At the r2SCAN+rVV10 level, TaMnTe4 (P2/m) shows an average volume per atom of 27.9 Å³ per atom.
According to PBEsol, Zr2PtNiGe2 (P-4m2) has a Debye characteristic temperature from elastic data of 363.9 K.
At the r2SCAN+D3(BJ)-ATM level, Ba3MoO6 (C2/m) (-0.75% biaxial strain in the (001) plane) shows a mean high-frequency relative permittivity of 4.477 and a long-wavelength refractive index n_∞ averaged over polarisation directions of 2.116.
At the MS-B86bl level, Nb3MoCN2 (Imm2) (remark: doubtful: it includes the strain energy of another functional's geometry) shows a ΔH_f of -0.65 eV/atom.
At the PET-MAD-S 1.6 (machine-learned potential) level, InGa2PSb2 (Cm) (remark: without LO-TO splitting) shows a top zone-centre optical mode of 334 cm⁻¹.
At the PET-OMat-S (machine-learned potential) level, Na2InGaSe4 (I-4) (at 1 GPa) shows an average volume per atom of 28.5 Å³ per atom.
According to r²SCAN, Ag2CdTiTe4 (I-42m) has a hole effective mass (harmonic mean over directions) of 0.700 mₑ.
According to rVV10, MgAcGeBr (R-3m) has a ΔH_f of -1.15 eV/atom.
According to r2SCAN+D3(BJ)-ATM, CaMgC3 (Pmn21) has an effective mass of electrons of 0.57 mₑ.
According to LDA, Cs2TlTaSe4 (I-42m) (remark: doubtful) has a hole effective mass (harmonic mean over directions) of 1.113 mₑ.
According to TM, CaAgTeCl (R-3m) (remark: doubtful: it includes the strain energy of another functional's geometry) has a ΔH_f of -1.35 eV/atom.
According to HSE06, Sc2RuPt (P4/mmm) has a lowest optical phonon frequency at Γ (imaginary shown as negative) of 130.6 cm⁻¹.
According to LDA, Ir2PdZn3 (Cmmm) has a density of states within about 0.2 eV of the Fermi energy of 0.465 states/eV per atom.
At the LDA level, NaZnAsO4 (I-4) (+2% uniaxial strain along [100]) shows a strain energy per atom of 0.669 meV per atom and a tension-positive uniaxial stress of 0.781 GPa.
According to PBEsol, Sr2Ru4Ge2AsP (Amm2) (-2% isotropic strain within the (100) plane) (remark: without LO-TO splitting) has a top zone-centre optical mode of 390 cm⁻¹.
According to PET-OMAD-S (machine-learned potential), Ba2LaTaO6 (C2/m) (-2% isotropic strain within the (001) plane) has a strain energy per atom of 5.215 meV per atom and a mean biaxial stress (tension positive) of -2.741 GPa.